Calculated properties

H-terminated Si0.5Ge0.5(100)-(2×1) (one H per dimer atom), band of the Si-H stretch of SiH bonded to three Ge (one mode per cell) at the reacting site after the step Si-H* + Hf(NMe2)4 → Si-Hf(NMe2)3* + HNMe2, simulation cell of 1.2 nm²
functional: DFT (PBEsol)
remark: not checked against measurements; one random arrangement of the alloy; the product may have lower forms; rough, from few k-points
IR intensity per cell summed over both in-plane directions: 36 km/mol

clean W(110), tetrakis(dimethylamido)zirconium adsorbed on a full inhibitor layer of acetylacetone (enol) (bound by Hacac → C5H7O2* + ½ H2; 2.7 per nm²), 1.48 nm² supercell, gas pressure 10 Pa
functional: transition-state theory on optB88-vdW//r²SCAN+rVV10
remark: not checked against measurements; with estimated vibrations
common logarithm of the fraction of sites occupied by the intact molecule at equilibrium at 250 °C, disregarding reactions: -6.8

the gas-phase reaction Ni(dmap)2 → NiH(dmap) + CH3N(CH3)CH2C(CH3)O, dmap: 1-dimethylamino-2-propoxide
functional: r²SCAN-D4//ωB97M-V
remark: the same calculation in ωB97M-V missed its lab check on main-group barriers; the saddle lies below the separated products; a ground state's spin is unsure; the products need a change of spin
activation enthalpy of an individual reaction step at 298 K: 148.2 kJ/mol

clean Co(0001), tetrakis(dimethylamido)hafnium adsorbed on a full inhibitor layer of 3-hexyne (bound by hexyne → C6H9* + ½ H2; 3.4 per nm²), less one molecule per cell,, 1.47 nm² supercell, gas pressure 10 Pa
functional: transition-state theory on r²SCAN+rVV10
remark: not checked against measurements; with estimated vibrations
common logarithm of the fraction of sites occupied by the intact molecule at equilibrium at 250 °C, disregarding reactions: -7.5

bond scission in Al(CH3)3* to give Al(CH3)2* and CH3* on the NiAl(110) slab terminated by Al and Ni and precovered with nickel at 22.4 atoms/nm², A = 0.94 nm²
functional: harmonic transition-state theory on optB88-vdW//rev-vdW-DF2
remark: the same calculation in rev-vdW-DF2 missed its lab check on clean surfaces' barriers; the surface itself rearranges; the program warned about an electronic state; the layer rearranges into a higher form than its reference, and a lower one may exist; an adsorbed state may be short-lived; may be too fast, as any rise to the separated fragments isn't counted
log10 of the forward rate constant in s⁻¹ at 200 °C: 10.1
log10 of the forward rate constant in s⁻¹ at 300 °C: 10.6
log10 of the forward rate constant in s⁻¹ at 400 °C: 10.9

Si–C bond cleavage by aqueous OH⁻ in the low-k organosilicate cluster model Si(OH)F2-CH3, 3 extra explicit H2O, [etchant] = 1 M, associative pathway
functional: ωB97M-V/SMD//B3LYP-D4
remark: this method missed its lab check
electronic energy ΔE of the prereaction complex referenced to the free reactants: -91.9 kJ/mol
TS1 electronic energy relative to infinitely separated reactants (Si-O bond forming, 2 H transfers): -36.4 kJ/mol
E_elec rel. to isolated reactants (INT, adduct): -107.0 kJ/mol
electronic energy of transition state 2, where the silicon–carbon bond breaks and 2 hydrogen transfers occur, relative to infinitely separated reactants: 55.0 kJ/mol
electronic energy change from the isolated reactants to the product complex: -205.7 kJ/mol

RuSi (Pm-3m), freestanding 0.76-nm-thick (111)-oriented thin film, conduction along [10-1] at 300 K, 9 layers of atoms, each face ending in silicon
functional: DFT (r2SCAN)
remark: not checked against measurements
width-normalized ballistic conductance: 6.34 G₀/nm
Sharvin conductance per unit area: 0.649 ×10¹⁵ S/m²
conductance per unit cross section relative to bulk in the ballistic limit: 1.51
CRTA conductivity divided by the bulk value at identical τ: 0.856

Ga2O3 with an amorphous structure, Ga atom (bonded to 4 O at 1.84 to 1.90 Å) (the lower in coupling of 2 such), pristine structure from quench run 4
functional: LAK on r²SCAN geometries
remark: such values missed their lab check; a learned potential made the glass
⁷¹Ga QCC (C_Q): 12.6 MHz

AlN (wurtzite), Mg content 16.7% and Ta content 8.33% of cation sites, (0001) film, εxx = εyy = -1%, single SQS cell (Al36Mg8Ta4N48), single ferroelectric domain
functional: DFT-LDA
remark: not checked against measurements
e33: 1.73 C/m2
e31: -0.68 C/m2
e15: -0.39 C/m2
effective piezoelectric stress coefficient e31,f of a clamped film: -1.37 C/m2

4-layer stack of H-MoTe2 in AbA CaC AbA BaB stacking, stacking sequence read from the bottom up, capital letters denote anions
functional: DFT-LDA
remark: not checked against measurements
interlayer gap d between layers 1 and 2 from the bottom, measured between facing atomic planes: 3.338 angstrom
interlayer gap d between layers 2 and 3 from the bottom, measured between facing atomic planes: 3.345 angstrom
interlayer gap d between layers 3 and 4 from the bottom, measured between facing atomic planes: 3.283 angstrom

step in which adsorbed TiNCl2 and adsorbed H react to give adsorbed TiNCl and adsorbed HCl on N/Ti-terminated TiN(100)
functional: r²SCAN+rVV10//rev-vdW-DF2
remark: the same calculation in rev-vdW-DF2 missed its lab check; freeing the products takes more than this barrier; only an estimate, as no saddle converged; a reactant or product has no intact minimum
Ea relative to separately adsorbed reactants: 2.66 eV

gaseous Zn(OSiMe3)2⁺, doublet, cation of: bis(trimethylsiloxo)zinc
functional: ωB97X-D3(BJ)
minimum center–ligand bond length r(Zn–O): 1.740 angstrom
longest Zn(center)–O(ligand) distance: 1.794 angstrom
bond angle ∠(O–Zn–O): 177 deg

Al(C2H5)Cl2(ads) → AlCl2(ads) + C2H5(ads) on Al3Ti(110) with Al termination
functional: harmonic transition-state theory on rev-vdW-DF2
remark: this method missed its lab check on barriers
log10 of the forward rate constant in s⁻¹ at 200 °C: 8.4
log10 of the forward rate constant in s⁻¹ at 300 °C: 9.1
log10 of the forward rate constant in s⁻¹ at 400 °C: 9.6
base-10 logarithm of the per-site reverse rate constant in s⁻¹ at 300 °C and unit coverages: 11.2
log10 γ at 300 °C, γ = reaction probability per gas-surface collision: 0.0

NiSi (Pnma), Sn_Ni
functional: RPBE + defect scattering theory
remark: not checked against measurements; may not be converged with the cell's size
Δρ0,avg/c in the dilute limit: 14.4 μΩ cm per at.%

CH3NH2* → CH3NH* + H* on the Al-terminated Al3Ta(110) surface
functional: harmonic transition-state theory on r²SCAN+rVV10//rev-vdW-DF2
remark: the same calculation in rev-vdW-DF2 missed its lab check on barriers
log10 of the forward rate constant in s⁻¹ at 200 °C: 1.9
log10 of the forward rate constant in s⁻¹ at 300 °C: 3.9
log10 of the forward rate constant in s⁻¹ at 400 °C: 5.3
log10 γ at 300 °C, γ = reaction probability per gas-surface collision: -2.8

hydroxylated α-Al2O3(0001), with 15.3 bridging OH per nm², Ti atom (in Cl2Ti; bonded to 2 Cl, and to 3 O of the surface) of the adsorbed product of the step O-H* + O-TiCl3* → (O)2TiCl2* + HCl (earlier: TiCl4 binds at O-H and loses Cl as HCl), coverage 0.73 per nm²
functional: r²SCAN ΔSCF on r²SCAN+rVV10 geometries
remark: not checked against measurements; the product may have lower forms; less sure, as electrons probably drifted into a level that the hole pulls down; less sure for a transition metal in a compound
Ti 2p3/2 binding energy shift relative to Ti bonded to 4 Cl in gas-phase TiCl4: -3.44 eV
screening term in ΔEB(Ti 2p3/2) relative to Ti bound to 4 Cl in TiCl4(g): -0.93 eV

cyclo[C(CHCH2)CHCHCHCH](ads) + O(ads) → cyclo[C(CHCH)CHCHCHCH](ads) + OH(ads) on Mo(110)
functional: harmonic transition-state theory on rev-vdW-DF2
remark: this method missed its lab check on barriers
200 °C forward rate constant per site at unit coverages, log10(k/s⁻¹): 0.1
300 °C forward rate constant per site at unit coverages, log10(k/s⁻¹): 2.3
400 °C forward rate constant per site at unit coverages, log10(k/s⁻¹): 3.9
base-10 logarithm of the per-site reverse rate constant in s⁻¹ at 300 °C and unit coverages: 8.3

SiMe3Cl adsorbed on α-cristobalite SiO2(101) with 4.9 Si-CH3 per nm², associative (non-dissociative) adsorption at 0.61 nm⁻²
functional: ωB97M-V//r²SCAN+rVV10
remark: not checked against measurements
adsorption energy, defined as E(adsorbate/surface) − E(surface) − E(free adsorbate): -0.36 eV

TiSi (Pnma), bound O–vacancy pair, with the vacancy on the Si site,, nearest neighbors of O: 5 Ti
functional: RPBE on rescaled r²SCAN geometries
remark: not checked against measurements
binding energy Eb between the vacancy and the O interstitial (zero-point vibrations omitted, positive if binding is favourable): 2.95 eV
Eb(O–vacancy) for interstitial O (positive = bound, incl. r²SCAN ZPE): 2.97 eV

hydroxylated monoclinic HfO2(001), with 7.6 bridging OH per nm², after replacing 1.9 OH per nm² by Br, 1.05 nm² cell
functional: r²SCAN+rVV10
modification-induced vacuum level shift, measured against the potential deep inside the slab: 0.51 eV

H2O adsorbed on bare tetragonal SrTiO3(001), SrO-ended, coverage 0.83 per nm², reacted: split into OH (on Sr) and H (on O), 1 O-H bond opened
functional: RPBE-D3//r²SCAN+rVV10
remark: the real surface's reconstruction is left out; other products may be lower
reactive chemisorption energy, gas-phase reference (negative = exothermic): -1.42 eV

amorphous indium gallium zinc oxide with an atomic ratio of In:Ga:Zn = 1:1:4, In atom (bonded to 5 O; 3.87 Å from the defect) at interstitial H (charge +1; as a hydroxyl; nearest metals Ga at 2.5 Å, Zn at 2.5 Å, Zn at 2.5 Å, Zn at 2.6 Å and Zn at 2.9 Å)
functional: LAK on r²SCAN geometries
remark: such values missed their lab check, which had only other elements; a learned potential made the glass
¹¹⁵In NQCC (C_Q): 245 MHz

interstitial O in amorphous In-Ga-Zn oxide (In:Ga:Zn = 1:2:1), at a site where it rests at charge 0 as a peroxide ion, with O bonded to Ga at 1.97 Å, Zn at 2.06 Å, and O bonded to In at 2.15 Å, In at 2.16 Å
functional: HSE06 (relaxed in HSE06)
remark: a learned potential made the glass; not checked against measurements, and a related check on crystals missed; one site in one model
effective correlation energy U: -1.37 eV

TaN(001)/a-Al2O3/TaN(001) MIM stack with an additional O areal density of 4.8 nm⁻², interface ID: 1
functional: DFT (r2SCAN)
remark: one small model of the interface; the same calculation in HSE06 failed its lab check
conduction band offset between the metal Fermi level and the oxide, E_CBM − EF: 1.21 eV